Simulation summary

Calculations on 1T-FeCl2 (initial space group C2/m) with rev-vdW-DF2 yield a D_calc of 3.464 g/cm3, an average nearest-neighbour interatomic distance of 2.449 Å, a cell parameter a of 3.473 Å, a length of lattice vector c of 5.818 Å and a minimum nearest-neighbour distance for Fe of 2.449 Å. In experiments on FeCl2 (lawrencite, R-3m), the density is 3.16 g/cm³ (specific gravity). With PBEsol, we obtain for InGa2ScN4 (P3m1) (-1% uniaxial strain along [0001]) (remark: without LO-TO splitting) a maximum zone-center phonon frequency (no LO-TO splitting) of 682 cm⁻¹. With PBE, we obtain for intermetallic CoCu3Al8 (C2) a mean atomic volume of 14.6 Å³ per atom. With WC, we obtain for Ti (Im-3m) a density of electronic states g(E) within roughly 0.2 eV on either side of the Fermi level of 2.151 states/eV per atom and an average vF of 3.121 10⁵ m/s. Calculations on manganese nickel silicide (MnNiSi) (Pnma) with PBE yield a largest local spin magnetic moment μ_spin of 2.720 Bohr magnetons. Calculations on a sheet of GaSBr (+0.5% biaxial strain in its plane) with PBEsol yield an E_vac − E_VBM of 6.35 eV. With PBEsol, we obtain for AlAsO4 (P3221) (remark: without LO-TO splitting) a maximum zone-center phonon frequency (no LO-TO splitting) of 996 cm⁻¹. With PBEsol, we obtain for Li2GeMoO6 (R-3) a θD from elastic constants of 732.9 K.